DFT results

Compound, System, Functional, Remark, Zero-point correction to the forward barrier (with hydrogen) [eV], Zero-point correction to the forward barrier (with deuterium) [eV], Zero-point correction to the reverse barrier (with hydrogen) [eV], Zero-point correction to the reverse barrier (with deuterium) [eV], Zero-point correction to the reaction energy (with hydrogen) [eV], Zero-point correction to the reaction energy (with deuterium) [eV]
Ge-centred dangling bond with Si₂Ge back-bonds near the SiO₂/Si₀.₅Ge₀.₅(001) interface with Si₀.₅Ge₀.₅ at its own relaxed lattice constant, "0.9 Å into the Si0.5Ge0.5 from interface 1, total charge 0, reaction: Ge• + H2O → Ge-OH + H", r2SCAN meta-GGA, "one path at one site in one model; the released atom ends up bonded, not free; the products have a lower arrangement; only H's modes are counted; not checked against measurements", -0.220, -0.156, -0.080, -0.057, -0.140, -0.099
a Si dangling bond (backed by two Si and one O) near the interface of SiO2 on Si(001) (model 3), "0.7 Å into the Si from interface 2, total charge 0, reaction: Si-H → bare Si + H in a nearby bond", r2SCAN meta-GGA, one path at one site in one model; only H's modes are counted; the same calculation in HSE06 missed its lab check, -0.071, -0.050, -0.044, -0.031, -0.027, -0.019
missing O atom near the interface of amorphous HfO₂ with amorphous InGa₃Zn₂O₈, "5.8 Å into the amorphous HfO2 from interface 1, total charge +1, reaction: H in the O vacancy → the vacancy + H on a nearby anion", r2SCAN meta-GGA, one path at one site in one model; may include a change elsewhere in the stack; a lower spin state wasn't relaxed; only H's modes are counted; not checked against measurements, -0.066, -0.047, -0.192, -0.136, 0.126, 0.089
"near-interface Ge dangling bond backed by three Ge, GeO₂ on Ge(001)", "0.9 Å into the Ge from interface 1, total charge 0, reaction: Ge-H + HF → Ge-F + H2", r2SCAN meta-GGA, one path at one site in one model; only H's modes are counted; not checked against measurements, -0.129, -0.091, 0.008, 0.006, -0.137, -0.097
ordinary Zn–O bond in the vicinity of the interface of amorphous Al₂O₃ on amorphous InGaZn₄O₇, "0.2 Å into the amorphous Al2O3 from interface 1, total charge 0, reaction: Zn-O + H2 → Zn-H + H-O", r2SCAN meta-GGA, "one path at one site in one model; only H's modes are counted, with one too many at the saddle; not checked against measurements", 0.053, 0.038, -0.015, -0.011, 0.068, 0.048
Si dangling bond back-bonded to two Si and one O near the interface of the HfO₂/SiO₂/Si(001) stack, "0.6 Å into the Si from interface 1, the upper (001) face of Si against SiO2, total charge -1, reaction: Si-H + H in a bond of the channel → bare Si + H2", r2SCAN meta-GGA, "one path at one site in one model; the bonds that change differ from those named; an end point may not be fully relaxed; more than one step, with one saddle converged; only H's modes are counted, with one too many at the saddle; the same calculation in HSE06 missed its lab check", -0.027, -0.019, -0.006, -0.004, -0.022, -0.015
"near-interface V_N, Si₃N₄ on the polar faces of GaN", "1.5 Å into the amorphous Si3N4 from interface 1, the Ga face, (0001), of GaN against Si3N4, total charge +1, reaction: the N vacancy + H2 → 2 H on its cations", r2SCAN meta-GGA, one path at one site in one model; the bonds that change differ from those named; only H's modes are counted; not checked against measurements, -0.071, -0.050, -0.084, -0.059, 0.013, 0.009
"threefold-coordinated Si atom with one dangling bond and three O neighbours, near the interface between SiO₂ and Si₀.₇₅Ge₀.₂₅(110) strained to the Si lattice", "4.3 Å into the amorphous SiO2 from interface 2, total charge +1, reaction: Si-H + H on an anion → bare Si + H2", r2SCAN meta-GGA, one path at one site in one model; only H's modes are counted; the same calculation in HSE06 missed its lab check, -0.147, -0.104, -0.027, -0.019, -0.120, -0.085
Ga DB (As_2O back-bonded) near Al₂O₃/In₀.₅Ga₀.₅As(001) with cation termination, "0.5 Å into the In0.5Ga0.5As from interface 2, the lower cation-terminated (001) face of In0.5Ga0.5As against Al2O3, total charge 0, reaction: Ga• + HCl → Ga-Cl + H", r2SCAN meta-GGA, "one path at one site in one model; the dangling bond's spin starts on another atom; the released atom ends up bonded, not free; the products have a lower arrangement; only H's modes are counted; not checked against measurements", -0.097, -0.068, -0.121, -0.085, 0.024, 0.017
O vacancy near the interface of m-HfO₂(001) on a-SiO₂, "0.7 Å into the monoclinic HfO2 from interface 1, total charge +2, reaction: H in the O vacancy + H on a nearby anion → the vacancy + H2", r2SCAN meta-GGA, one path at one site in one model; only H's modes are counted; not checked against measurements, -0.105, -0.074, -0.064, -0.045, -0.041, -0.029
trivalent silicon defect bonded to three carbon atoms near the interface of SiO₂ on the polar faces of 4H-SiC, "0.8 Å into the 4H-SiC from interface 1, the Si face, (0001), of 4H-SiC against SiO2, total charge -1, reaction: Si-H + H in a bond of the channel → bare Si + H2", r2SCAN meta-GGA, "one path at one site in one model; the bonds that change differ from those named; an end point may not be fully relaxed; more than one step, with one saddle converged; the path dips below its end; the reactants have a lower arrangement; only H's modes are counted; the same calculation in HSE06 missed its lab check", -0.115, -0.081, 0.032, 0.023, -0.148, -0.104
an O vacancy near the interface of amorphous Al2O3 on amorphous In3GaZn2O8, "2.1 Å into the amorphous Al2O3 from interface 2, total charge 0, reaction: the O vacancy + H2 → 2 H on its cations", r2SCAN meta-GGA, one path at one site in one model; may include a change elsewhere in the stack; only H's modes are counted; not checked against measurements, -0.136, -0.096, -0.160, -0.113, 0.024, 0.017